Computed values

crystal; case; theory; min. Cu-Ni interatomic distance, d_min [Å]; min. Cu-Al interatomic distance, d_min [Å]; net atomic charge of the Cu solute from Bader analysis [e]; grain boundary expansion relative to the clean boundary, measured along the boundary normal [Å]
Cu substituting for Ni at the Σ3 (111)[1-10] symmetric tilt grain boundary in CsCl-type NiAl; 7.04 solute atoms per nm²; r2SCAN; 2.36; 2.44; -1.58; 0.08